compound & space group & system & functional & remark & result \\
\hline
GeInTe3 & P-31m & - & r2SCAN+D3(BJ)-ATM & - & enthalpy of formation -0.27 eV/atom \\
BaPb3SSe3 & I4/mmm & - & vdW-DF2 & doubtful: it includes the strain energy of another functional's geometry & enthalpy of formation -1.00 eV/atom \\
Co3Ni2Pt (1 1 0) surface & C2/m & 9.7 Å thick & HSE12s & - & E_vac − E_F 4.32 eV \\
ScIn2N3 & P3m1 & (11-20) surface, 5.2 Å film & r²SCAN & - & IP 4.63 eV \\
CdHgMg2Te4 (11-20) surface & P3m1 & 4.6 Å thick & GGA-PBEsol & - & CBM depth below vacuum 3.33 eV \\
GeH12SiSr2 & R-3m & - & PBEsol+D3 & doubtful: the cell and its end members may not have kept one structure & energy of mixing ΔE_mix (reference states: SrGeH6 and SrSiH6, both in space group R-3m) 1.246 meV/atom \\
Au3Ba2PdZn4 & P-4m2 & v_Au^{0} defect (4-fold site), 30-atom supercell, referenced to the pure elements & GGA-PBEsol & - & formation energy E_f 1.09 eV \\
Fe2Hf3Ni & P4/mmm & v_Hf^{0} defect (next to 8 Fe), calculated in a cell of 24 atoms & HSE12 & - & density of electronic states g(E) within roughly 0.4 eV on either side of the Fermi level 0.428 states/eV per atom \\